At the OFR2 level, neutral antisite Ta on the Zr sublattice in TaZr<sub>3</sub>Y<sub>3</sub>N<sub>8</sub> (R-3m) (30-atom cell, from the pure elements) (remark: doubtful: it includes the strain energy of another functional's geometry) shows a formation energy of 1.62 eV.

At the hybrid DFT (HSE06) level, the (010) surface of NbCoAs (Pnma) (5.6 Å film) shows a work function of 4.40 eV.

At the hybrid DFT (HSE06) level, a P dopant on a Te site in HgCu<sub>2</sub>GeS<sub>3</sub>Te (Cm) (1 in 4) (remark: doubtful: a missing or small moment may come from starting with too little spin, or none) shows a calculated energy gap between occupied and unoccupied states of 0.000 eV.

According to DFT (r2SCAN), Ir<sub>2</sub>InYO<sub>7</sub> (Imma) has a ΔH<sub>f</sub> of -1.81 eV atom⁻¹.

According to r²SCAN+rVV10, a neutral vacancy on the Au sublattice in AuPd<sub>5</sub>Fe<sub>2</sub> (Pbam) (32-atom cell) has a density of states within about 0.4 eV of the Fermi energy of 0.695 states/eV per atom, a DOS spin polarization near E<sub>F</sub> of -56.21 %, a net magnetic moment of the simulation cell (spin only) of 34.17 μB and a maximum local spin moment of 3.609 μB.

At the DFT (PBEsol) level, the (11-20) TlBa<sub>2</sub>PCl<sub>2</sub> surface (P-6m2) (4.4 Å film) shows a calculated lowest direct bandgap of 0.437 eV.

According to rev-vdW-DF2, the (010) RuPSe surface (P2<sub>1</sub>/c) (11.8 Å film) (remark: doubtful: it includes the strain energy of another functional's geometry) has a surface energy γ of 1.46 J/m^2.

According to r²SCAN+D3(BJ)-ATM, a S dopant on a Cl site in TlMgCsCl<sub>6</sub> (P312) (1 in 18) has a substitution energy E<sub>sub</sub> of 2.61 eV.

Experimentally, Ga2Te3 (defect zincblende, F-43m) has a band gap of 1.35 eV. At the vdW-DF-C09 level, gallium sesquitelluride (Ga<sub>2</sub>Te<sub>3</sub>) (I4<sub>1</sub>md) shows a calculated widest DOS gap near the Fermi level E<sub>F</sub> of 1.090 eV and a calculated energy gap between occupied and unoccupied states of 1.090 eV.

At the optPBE-vdW level, the (100) Pd<sub>2</sub>Sc<sub>2</sub>Ca surface (P4/mbm) (11.7 Å film) shows a work function of 3.74 eV.

At the PBEsol+DMFT level, Sn<sub>3</sub>Ni<sub>2</sub> (P6<sub>3</sub>/mmc) shows a long-time d-shell moment in the paramagnet (maximum over sites) of 0.038 μB and a largest equal-time local magnetic moment of any d shell of 0.956 μB.

At the TM level, SrNbO3 (I4/mcm) shows a density of states within about 0.4 eV of the Fermi energy of 0.283 states/eV per atom.

According to DFT (LDA), AlZnAgSc (F-43m) has a density of states within about 0.2 eV of the Fermi energy of 0.306 states/eV per atom and a Fermi-surface average of v<sub>F</sub> of 7.880 10⁵ m/s.

According to PET-OMat-S (machine-learned potential), SnCu<sub>2</sub>S<sub>2</sub>Se (Cmc2<sub>1</sub>) has a ΔH<sub>f</sub> of -0.32 eV atom⁻¹.

According to revTPSS, a neutral H interstitial in Pa3P4 (I-43d) (28-atom cell, Pa-rich) (remark: doubtful: it includes the strain energy of another functional's geometry) has a formation energy of 0.38 eV.

At the HISS level, the (100) V<sub>3</sub>C surface (Pmmn) (4.1 Å film) (remark: doubtful: it includes the strain energy of another functional's geometry) shows a surface energy γ of 2.57 J/m^2.

At the DFT (PBEsol) level, In<sub>2</sub>Rh<sub>4</sub>V<sub>3</sub>Nb (Amm2) shows an arithmetic mean of the Voigt and Reuss shear moduli of 62.50 GPa, an E<sub>VRH</sub> of 168.9 GPa, a maximum phonon frequency at Γ (simulation cell) of 309.1 1/cm, a ΔH<sub>mix</sub> relative to V<sub>2</sub>Rh<sub>2</sub>In (I4/mmm) and Nb<sub>2</sub>Rh<sub>2</sub>In (I4/mmm) of 20.15 meV per atom, a ν<sub>H</sub> of 0.351 and a longitudinal sound velocity v<sub>l</sub> (polycrystalline) of 5.275 km/s.

According to SOGGA, TiNb<sub>2</sub>Ta<sub>2</sub>C<sub>5</sub> (R3m) has a density of states within about 0.4 eV of the Fermi energy of 0.330 states/eV per atom.

At the DFT (r2SCAN) level, Sn<sub>3</sub>Pd<sub>12</sub>W (P4/mmm) shows a density of states within about 0.4 eV of the Fermi energy of 0.490 states/eV per atom.

At the hybrid DFT (HSE06) level, GaIn<sub>3</sub>PAs<sub>3</sub> (Cm) shows a calculated lowest direct bandgap of 0.613 eV.

At the DFT (r2SCAN) level, a Nb dopant on a Zr site in ZnMoZrHf (P4mm) (1 in 8) shows a unit-cell parameter a of 3.384 angstrom, a unit-cell edge length c of 6.380 angstrom, an average bond length at the dopant site (14 nearest neighbors) of 3.040 angstrom and a volume change per atom of -0.822 %.

At the hybrid DFT (HSE06) level, a neutral vacancy on the Mg sublattice in Cu<sub>2</sub>Y<sub>2</sub>Mg (P4/mbm) (30-atom cell, from the pure elements) (remark: doubtful: it includes the strain energy of another functional's geometry) shows a formation energy of 1.55 eV.

At the DFT (PBEsol) level, S substituting for Te (site 1 of 2) in Y8SbTe4Se3 (R-3m) (1 in 8) shows a density of states within about 0.4 eV of the Fermi energy of 0.443 states/eV per atom.

According to PBEsol+DMFT, a Co dopant on a Fe site in TlFe<sub>2</sub>Se<sub>2</sub> (I4/mmm) (1 in 10) has a long-time d-shell moment in the paramagnet (maximum over sites) of 2.817 μB and a largest equal-time local magnetic moment of any d shell of 2.953 μB.

At the DFT (PBEsol) level, the (010) Cu<sub>5</sub>Sb surface (C2/m) (7.5 Å film) shows a surface energy γ of 1.19 J/m^2.

At the hybrid DFT (HSE06) level, the (11-20) ZnMn<sub>2</sub>C surface (R-3m) (4.2 Å film) (remark: doubtful: it includes the strain energy of another functional's geometry) shows a surface energy γ of 1.87 J/m^2.

At the hybrid DFT (HSE06) level, an Au dopant on an In site (site 1 of 2) in bixbyite diindium trioxide (1 in 16) (remark: doubtful: it includes the strain energy of another functional's geometry) shows a substitution energy E<sub>sub</sub> of 5.68 eV.

According to PET-MAD-S 1.6 (machine-learned potential), Hf substituting for Cu in La2Cu2O5 (Pbam) (1 in 8) has a substitution energy E<sub>sub</sub> of -6.38 eV.

At the rev-vdW-DF2 level, a 2D sheet of InRuI<sub>6</sub> (C2) (1 layer) shows a calculated energy gap of 0.00 eV.

According to r²SCAN+rVV10, a S dopant on a Te site (site 1 of 3) in Sn<sub>4</sub>Te<sub>5</sub> (P-3m1) (20% S) has a density of states within about 0.4 eV of the Fermi energy of 0.418 states/eV per atom.

At the hybrid DFT (HSE06) level, a neutral vacancy on the Te sublattice (site 3 of 3) in Cd<sub>2</sub>Mg<sub>2</sub>SeTe<sub>3</sub> (R3m) (32-atom cell) shows an average outward displacement of the defect's nearest neighbors of -0.134 angstrom and a max. displacement of host atoms of 1.212 angstrom.

At the DFT (r2SCAN) level, a Ga dopant on a Pt site (next to 3 Cu and 9 Pt) in CuPd<sub>2</sub>Pt<sub>6</sub> (P-6m2) (4.17% Ga) (remark: doubtful) shows a density of states within about 0.4 eV of the Fermi energy of 1.169 states/eV per atom.